## amorphous SiO2 with 4.1 OH per nm², band of the Si-O stretch of O bonded to Hf and Si (mixed with the bend of OH bonded to Si; motion of the slab's own bonds; the lower in wavenumber of 2 such; 2 modes per cell) at the reacting site after the step O-H* + O-Hf(NEtMe)3* → (O)2Hf(NEtMe)2* + HNEtMe (earlier: Hf(NEtMe)4 binds at O-H and loses NEtMe as HNEtMe), 1.5 nm² cell
GGA-PBEsol results
remark: one small patch, and a learned potential made the glass; the product may have lower forms
mean bond distance of the stretching bonds: 1.622 Å